Calculated properties

compound  system  method  remark  log10 of the net rate per site in s⁻¹, ignoring competing reactions (150 °C)  log10 of the net rate per site in s⁻¹, ignoring competing reactions (250 °C)  log10 of the net rate per site in s⁻¹, ignoring competing reactions (350 °C)
amorphous TiO$_2$ surface bearing 4.1 OH groups per nm²  reaction [C2H5O]* + HfCl4 → Cl* + [C2H5O]HfCl3 at a full inhibitor layer of ethanol (bound by EtOH + OH* → C2H5O* + H2O; 4.1 per nm²), 1.46 nm² cell, gas at 10 Pa  transition-state theory on ωB97M-V//r²SCAN+rVV10  not checked against measurements; a higher saddle may lie on the way; no saddle was found; one patch of a glass that a learned potential made; the adsorbed product is only the whole precursor, with a bridging ligand; the products lie above the transition state; with estimated vibrations  -2.0  2.3  4.0